Q: What does optB86b-vdW give for ZnMoN2 [P6_3mc] (+2% biaxial strain in the (10-10) plane)?
A: The density of states within about 0.2 eV of the Fermi energy is 0.043 states/eV per atom.

Q: What does optB86b-vdW give for CaLaCu [Cmcm]?
A: The density of states within about 0.2 eV of the Fermi energy is 1.143 states/eV per atom.

Task: estimate the PBEsol+U result for MgCuO2 [Cmme] (+1.5% uniaxial strain along [010]).
Answer: density of states within about 0.2 eV of the Fermi energy 0.252 states/eV per atom

Q: What does HISS give for SrPdAl3 [I4mm] (+2.25% shear strain between [001] and [110])?
A: The density of states within about 0.2 eV of the Fermi energy is 0.332 states/eV per atom, the E(ε) − E(0) is 0.932 meV atom⁻¹ and the tangential stress is 0.766 GPa.

Task: estimate the HSEsol result for 3R-niobium disulfide (-0.5% biaxial strain in the (0001) plane).
Answer: density of states within about 0.2 eV of the Fermi energy 0.718 states/eV per atom and average Fermi velocity 2.874 10⁵ m/s

Q: What does DFT (r2SCAN) give for TiMo2Pt [Ama2]?
A: The density of states within about 0.2 eV of the Fermi energy is 0.915 states/eV per atom.

Task: estimate the DFT-PBEsol result for Sc2MnNi2Sn [P-3m1] (on the lattice of Sc2MnRu2Sn).
Answer: density of states within about 0.2 eV of the Fermi energy 1.003 states/eV per atom, spin polarisation in the vicinity of the Fermi level -40.29 % and largest local magnetic moment (spin contribution) 3.401 μB

Task: estimate the HSE12 result for CaScCu2Ga2 [P-3m1].
Answer: density of states within about 0.2 eV of the Fermi energy 0.323 states/eV per atom, G_VRH 45.56 GPa, modulus of elasticity (Hill average) 111.0 GPa, C11 175.2 GPa, C12 47.29 GPa and C13 18.53 GPa

Task: estimate the DFT (r2SCAN) result for Ca2CoO3 [P-3m1] (remark: doubtful: the run may have ended in a false, metastable or unconverged electronic or spin state).
Answer: density of states within about 0.2 eV of the Fermi energy 0.852 states/eV per atom and spin polarisation in the vicinity of the Fermi level -100 %

Task: estimate the DFT (LDA) result for CaAgIn5 [P4/mmm].
Answer: density of states within about 0.2 eV of the Fermi energy 0.392 states/eV per atom

Task: estimate the hybrid DFT (HSE06) result for CaPd2Ga3 [P6/mmm].
Answer: density of states within about 0.2 eV of the Fermi energy 0.383 states/eV per atom, G_VRH 45.40 GPa, modulus of elasticity (Hill average) 117.7 GPa, C11 141.5 GPa, C12 54.56 GPa and C13 74.33 GPa

Task: estimate the r2SCAN+SOC result for In4NAs2P [R3m].
Answer: density of states within about 0.2 eV of the Fermi energy 0.082 states/eV per atom

Task: estimate the r2SCAN+rVV10 result for MnRh2Ga [Fm-3m].
Answer: density of states within about 0.2 eV of the Fermi energy 0.592 states/eV per atom, average Fermi velocity 3.085 10⁵ m/s, spin polarisation in the vicinity of the Fermi level 64.99 % and largest local magnetic moment (spin contribution) 3.813 μB

Task: estimate the SCAN+rVV10 result for Hf4N [Cmmm] (on the lattice of Ti4N).
Answer: density of states within about 0.2 eV of the Fermi energy 0.486 states/eV per atom

Task: estimate the BLYP result for Sc6Ga2C [Fm-3m] (on the lattice of Sc6Ga2O) (remark: doubtful: the average over energy may be far from the value at the Fermi level itself, and can even change the other way).
Answer: density of states within about 0.2 eV of the Fermi energy 0.770 states/eV per atom

Task: estimate the rVV10 result for L12 Pt3Ag (-1.6% uniaxial strain along [001]) (remark: doubtful).
Answer: density of states within about 0.2 eV of the Fermi energy 0.995 states/eV per atom

Q: What does TPSS give for L10 AuCu [P4/mmm] (+2% uniaxial strain along [110], other dimensions held)?
A: The density of states within about 0.2 eV of the Fermi energy is 0.305 states/eV per atom, the average Fermi velocity is 9.528 10⁵ m/s, the E(ε) − E(0) is 2.217 meV atom⁻¹ and the uniaxial stress σ (positive in tension) is 3.922 GPa.

Q: What does r2SCAN+SOC give for Rh5Ge3 [Cmmm] (on the lattice of Rh5Sn3)?
A: The density of states within about 0.2 eV of the Fermi energy is 0.494 states/eV per atom.

Q: What does DFT (LDA) give for WRuIr2 [P4/mmm] (on the lattice of WRuNi2)?
A: The density of states within about 0.2 eV of the Fermi energy is 0.447 states/eV per atom and the average Fermi velocity is 6.321 10⁵ m/s.

Q: What does DFT (LDA) give for vanadium monoboride (VB) [I4_1/amd]?
A: The density of states within about 0.2 eV of the Fermi energy is 0.343 states/eV per atom.

Task: estimate the DFT (r2SCAN) result for Os2B3 [P63/mmc].
Answer: density of states within about 0.2 eV of the Fermi energy 0.174 states/eV per atom, G_VRH 219.2 GPa, modulus of elasticity (Hill average) 546.7 GPa, C11 568.8 GPa, C12 205.7 GPa and C13 206.9 GPa

Task: estimate the BEEF-vdW result for ZnSnAsSb [R3m].
Answer: density of states within about 0.2 eV of the Fermi energy 0.042 states/eV per atom

Q: What does r2SCAN+rVV10 give for Y2InS [R-3m]?
A: The density of states within about 0.2 eV of the Fermi energy is 0.451 states/eV per atom.

Task: estimate the AM05 result for TiRuAl [Cmcm].
Answer: density of states within about 0.2 eV of the Fermi energy 0.645 states/eV per atom

Task: estimate the rSCAN result for MgRh2Si [P4/mmm].
Answer: density of states within about 0.2 eV of the Fermi energy 0.394 states/eV per atom and average Fermi velocity 4.238 10⁵ m/s

Task: estimate the HSE12s result for ScCu2In [Fm-3m] (on the lattice of GdCu2In).
Answer: density of states within about 0.2 eV of the Fermi energy 0.324 states/eV per atom and average Fermi velocity 7.228 10⁵ m/s

Q: What does optB86b-vdW give for nickel phosphorus triselenide (NiPSe3) [C2/m] (+2.4% biaxial strain in the (001) plane) (remark: not the ground state)?
A: The density of states within about 0.2 eV of the Fermi energy is 0.573 states/eV per atom, the spin polarisation in the vicinity of the Fermi level is 9.45 % and the largest local magnetic moment (spin contribution) is 0.993 μB.

Task: estimate the DFT (r2SCAN) result for Zr2CdC [P6_3/mmc].
Answer: density of states within about 0.2 eV of the Fermi energy 0.578 states/eV per atom

Task: estimate the BEEF-vdW result for MgHfAs2 [R-3m].
Answer: density of states within about 0.2 eV of the Fermi energy 0.187 states/eV per atom and average Fermi velocity 5.521 10⁵ m/s

Task: estimate the LDA+SOC result for HfTaN2 [P6_3/mmc] (remark: doubtful).
Answer: density of states within about 0.2 eV of the Fermi energy 0.427 states/eV per atom

Task: estimate the r2SCAN+rVV10 result for MoRu2Ni [P4/mmm].
Answer: density of states within about 0.2 eV of the Fermi energy 0.597 states/eV per atom and average Fermi velocity 4.984 10⁵ m/s

Q: What does WC give for MgZn2Sb2 [P-3m1]?
A: The density of states within about 0.2 eV of the Fermi energy is 0.183 states/eV per atom.